crystal & space group & case & functional & remark & result & expt. \\
\hline
Ba$_2$AlNbO$_6$ & P4/mmm & - & GGA-PBE & - & crystal density 6.172 g/cc; average nearest-neighbor distance ⟨d$_{NN}$⟩ 2.148 Å; unit-cell edge length a 4.037 Å; cell parameter along the c axis 8.097 Å; ⟨d$_{NN}$⟩ (Al site, 6-fold coordination) 2.036 Å & - \\
SiGeO$_4$ & Cmmm & - & GW (G0W0 from PBE) & - & calculated energy band gap 5.54 eV & - \\
Li2Mg2CO & R3m & at 3 GPa & GGA-PBEsol & - & unit-cell edge length a 3.630 Å; cell parameter along the c axis 17.18 Å; crystal density 2.299 g/cc; average nearest-neighbor distance ⟨d$_{NN}$⟩ 2.127 Å; distance from carbon to the closest atom in its first coordination shell 2.033 Å; distance from carbon to the furthest atom in its first coordination sphere 2.179 Å & - \\
C14 Laves phase TiFe2 & P63/mmc & - & GGA-PBE & doubtful & crystal density 6.945 g/cc; average nearest-neighbor distance ⟨d$_{NN}$⟩ 2.497 Å; unit-cell edge length a 4.766 Å; cell parameter along the c axis 7.756 Å; ⟨d$_{NN}$⟩ (Fe site, 6-fold coordination) 2.386 Å & a = 4.765, c = 7.797 Å (Laves, MgZn2 type, X-ray diffraction) \\
TiNb & I41/amd & - & PW91 & doubtful: it includes the strain energy of another functional's geometry & energy relative to the Cmmm ordering -0.044 meV/atom & - \\
YCI & - & 2D sheet, uniaxial strain of +1.5% parallel to the shortest primitive vector & LDA & - & vacuum work function 4.69 eV & - \\
IrPt$_2$Ni$_5$Si$_8$ & Pm & - & r2SCAN+rVV10 & - & DOS within ~0.4 eV of E$_F$ 0.246 states/eV per atom & - \\
LiGaF$_4$ & P-43m & - & PET-MAD-S 1.6 (machine-learned potential) & - & lowest optical phonon frequency at Γ (imaginary shown as negative) 138.8 cm-1 & - \\
BaLaAlO$_4$ & I4mm & - & SevenNet-l3i5 (machine-learned potential) & doubtful: it relaxed to a cell whose proportions differ from the given one's by over 8% & bulk modulus K 112 GPa & - \\
SnSi$_2$GeO$_8$ & P1 & - & GGA-PBEsol & - & lowest optical phonon frequency at Γ (imaginary shown as negative) 70.30 cm-1; relative permittivity ε$_r$ (electronic contribution, averaged over directions) 2.743; n$_{avg}$ (long-wavelength limit, mean over directions) 1.656 & - \\
VSe$_2$ & - & 2D sheet & LDA & doubtful & DOS within ~0.2 eV of E$_F$ 0.782 states/eV per atom; maximum site-projected spin moment 0.261 Bohr magnetons & - \\
NbWS$_2$Te$_2$ & P-6m2 & - & rev-vdW-DF2 & - & DOS within ~0.2 eV of E$_F$ 0.741 states/eV per atom & - \\
SnGeTe$_2$ & Pmn2$_1$ & under 2 GPa & rev-vdW-DF2 & - & average volume per atom 28.1 Å3/atom & - \\
Ge$_3$Si$_5$ & Pmm2 & +4.5% (001) biaxial strain & Tersoff (force field) & without LO-TO splitting & highest phonon wavenumber at q = 0 (without LO–TO splitting) 477 cm-1 & - \\
Sr3Mn8B6 & Fmmm & - & GGA-PBE & - & maximum site-projected spin moment 2.460 Bohr magnetons & - \\
Fe$_3$GaN & Pm-3m & - & r²SCAN & - & DOS within ~0.2 eV of E$_F$ 0.566 states/eV per atom; degree of spin polarisation around E$_F$ -58.26 %; maximum site-projected spin moment 2.103 Bohr magnetons & - \\
ordered In$_{0.25}$Ga$_{0.25}$Al$_{0.5}$N & P$\bar{4}$2m & - & GGA-PBEsol & without LO-TO splitting & highest phonon wavenumber at q = 0 (without LO–TO splitting) 667 cm-1 & - \\
AuIn & P-3m1 & - & r²SCAN & - & DOS within ~0.2 eV of E$_F$ 0.371 states/eV per atom & - \\
Mn$_3$ZnN & Pm-3m & - & BLYP & not the ground state; doubtful & E$_f$ -0.33 eV atom⁻¹ & - \\
ZnCuS$_2$ & P4/nmm & under 2 GPa & r2SCAN+rVV10 & - & DOS within ~0.2 eV of E$_F$ 0.359 states/eV per atom & - \\
TiSiO$_4$ & C2 & +2% (001) biaxial strain & CHGNet 0.3.0 (machine-learned potential) & - & E(ε) − E(0) 6.255 meV/atom; half-trace of the in-plane stress tensor (compression negative) 2.518 GPa & - \\
SnSSe & P2$_1$/m & -1.6% (100) biaxial strain & B3PW91 & - & calculated minimum direct band gap 1.925 eV & - \\
TiSO5 & Pnma & -1.6% biaxial strain in the (001) plane & GGA-PBEsol & - & calculated energy band gap 2.20 eV & - \\
AlN & - & - & GLLB-SC & - & m$_e$* 0.32 m_e & - \\